First-principles data

r²SCAN+rVV10 run on KCu2TaSe4 (space group Ama2, orthorhombic) finished: bulk modulus B_0 = 27 GPa
r2SCAN meta-GGA run on ScPt2Si (space group Cmcm, orthorhombic) finished: bulk modulus B_0 = 189 GPa